compound	system	functional	remark	F-S distance at the transition state (a bond that the reaction breaks) [Å]	lower bound on the transition state's imaginary frequency [cm-1]
uncovered Cu(100) surface	etch step SF6(g) → 2 F (each on 2 Cu) + SF4 (on 1 Cu), where the SF4 is held only through its F, with no bond from its S to the surface (SF6 breaking its S-F bond), surface unit cell of 1.01 nm²	r²SCAN+rVV10	a structure isn't fully relaxed	1.71	366